Computed values

| formula | case | theory | remark | principal ⁶⁹Ga hyperfine value (smallest in size) [MHz] | principal ⁶⁹Ga hyperfine value (middle in size) [MHz] | principal ⁶⁹Ga hyperfine value (largest in size) [MHz] |
|---|---|---|---|---|---|---|
| wurtzite gallium nitride | Ag atom occupying a Ga lattice site, charge 0, spin 1, about Cs symmetry, nucleus: Ga with 4 N at 1.92 to 1.96 Å, 3.86 Å from the atom with the most spin, mean of 2 alike | HSE06 | the isotropic part lacks core polarization | -9.34 | -12.7 | -13.3 |